W(110), with half a layer of O in threefold hollows (2×1), reaction C3H9Si* → CH3* + C2H6Si* at a full inhibitor layer of (dimethylamino)trimethylsilane (bound by SiMe3(NMe2) → SiC3H9* + C2H6N*; 1.2 per nm²), 1.70 nm² cell | transition-state theory on r2SCAN+rVV10 (remark: this method missed its lab check on layers' densities and losses; faster ways of decomposing weren't searched; the product can fall back, so it assumes a further step that takes 1 s; the products may lie far above their lowest places; with estimated vibrations) | log10 of the net rate per site in s⁻¹, ignoring competing reactions (150 °C): -9.2 | log10 of the net rate per site in s⁻¹, ignoring competing reactions (250 °C): -5.6 | log10 of the net rate per site in s⁻¹, ignoring competing reactions (350 °C): -4.7 | log10 of the net rate per site in s⁻¹, ignoring competing reactions (450 °C): -4.2
amorphous HfO₂ with 6.7×10¹⁴ OH/cm², reaction Hf(NMe2)4 → HfC8H24N4(H)* (in which the surface's O-H bond parts, with what it took from the surface in brackets; Hf(NMe2)4 = tetrakis(dimethylamido)hafnium) at a full inhibitor layer of butyltrihydroxysilane (bound by Si(nBu)(OH)3 + OH* → SiC4H11O3* + H2O; 4.2 per nm²), 1.19 nm² cell, gas at 10 Pa | transition-state theory on optB88-vdW//r2SCAN+rVV10 (remark: not checked against measurements; from a constrained structure, not a true saddle; one patch of a glass that a learned potential made; the product can fall back, so it assumes a further step that takes 1 s; the reference layer relaxed to a lower form; the top may be a constrained point on the way into the layer; with estimated vibrations) | log10 of the net rate per site in s⁻¹, ignoring competing reactions (150 °C): -8.8 | log10 of the net rate per site in s⁻¹, ignoring competing reactions (250 °C): -10.2 | log10 of the net rate per site in s⁻¹, ignoring competing reactions (350 °C): -11.9
TiN(111):NH (one NH in each N site of the next layer to grow), reaction Ru(dmbd)(CO)3 → Ru(dmbd)(CO)2* + CO (Ru(dmbd)(CO)3 = tricarbonyl(2,3-dimethylbutadiene)ruthenium), 0.93 nm² cell, gas at 10 Pa | transition-state theory on rev-vdW-DF2//r2SCAN+rVV10 (remark: this method missed its lab check on sticking probabilities; a product has no bond to the surface, and might desorb; the saddle may be that of another motion) | log10 of the net rate per site in s⁻¹, ignoring competing reactions (150 °C): -12.9 | log10 of the net rate per site in s⁻¹, ignoring competing reactions (250 °C): -10.4 | log10 of the net rate per site in s⁻¹, ignoring competing reactions (350 °C): -8.6 | log10 of the net rate per site in s⁻¹, ignoring competing reactions (450 °C): -7.4
amorphous SiO2 with 4.1 OH per nm², reaction O-[C3H9Si]* + Si(OH)(OtBu)3 → O-Si(OtBu)3* + [C3H9Si]OH (Si(OH)(OtBu)3 = tris(tert-butoxy)(hydroxy)silane) at a full inhibitor layer of (dimethylamino)trimethylsilane (bound by SiMe3(NMe2) + H* → SiC3H9* + C2H7N; 2.8 per nm²), less one molecule per cell,, 1.45 nm² cell, gas at 10 Pa | transition-state theory on HSE06-D3(BJ)//r2SCAN+rVV10 (remark: not checked against measurements; a higher saddle may lie on the way; one patch of a glass that a learned potential made; the slab has a lower form; with estimated vibrations) | log10 of the net rate per site in s⁻¹, ignoring competing reactions (150 °C): -34.7 | log10 of the net rate per site in s⁻¹, ignoring competing reactions (250 °C): -28.8 | log10 of the net rate per site in s⁻¹, ignoring competing reactions (350 °C): -24.8
Ru(0001) (clean surface), reaction C6H15O3Si* → C6H14O3Si + H* at a full inhibitor layer of trimethoxy(propyl)silane (bound by Si(nPr)(OMe)3 → SiC6H15O3* + ½ H2; 1.9 per nm²), 1.57 nm² cell | transition-state theory on r2SCAN+rVV10 (remark: this method missed its lab check on layers' densities and losses; faster ways of decomposing weren't searched; the loss may only thin the layer) | log10 of the net rate per site in s⁻¹, ignoring competing reactions (150 °C): -3.8 | log10 of the net rate per site in s⁻¹, ignoring competing reactions (250 °C): 1.1 | log10 of the net rate per site in s⁻¹, ignoring competing reactions (350 °C): 4.4 | log10 of the net rate per site in s⁻¹, ignoring competing reactions (450 °C): 6.7
Cu(110) (clean surface), reaction [C6H6N]* + MoO2Cl2 → Cl* + [C6H6N]MoO2Cl at a full inhibitor layer of aniline (bound by aniline → C6H6N* + ½ H2; 3.7 per nm²), 1.08 nm² cell, gas at 10 Pa | transition-state theory on r2SCAN+rVV10 (remark: not checked against measurements; from a constrained structure, not a true saddle; the top may be a constrained point on the way into the layer; with estimated vibrations) | log10 of the net rate per site in s⁻¹, ignoring competing reactions (250 °C): 1.8 | log10 of the net rate per site in s⁻¹, ignoring competing reactions (400 °C): 1.3 | log10 of the net rate per site in s⁻¹, ignoring competing reactions (550 °C): 1.0